Task: estimate the PBEsol result for B on Si's site in 4H-SiC [P63mc] (4H polytype, hexagonal (h) Si site, charge -1).
Answer: on-site force constant of B (softest direction) 15.3 eV/Å², on-site force constant of B (intermediate direction) 16.0 eV/Å² and on-site force constant of B (stiffest direction) 16.0 eV/Å²

Q: What does HSE06 give for interstitial B in C [Fd-3m] (neutral, 1 unpaired electron) (remark: from a small supercell, whose images affect the defect strongly)?
A: The on-site force constant of B (softest direction) is 29.9 eV/Å², the on-site force constant of B (intermediate direction) is 36.9 eV/Å² and the on-site force constant of B (stiffest direction) is 43.5 eV/Å².

Task: estimate the r2SCAN result for B on Ga's site in zinc-blende GaSb [F-43m] (neutral).
Answer: on-site force constant of B (in any direction) 8.2 eV/Å²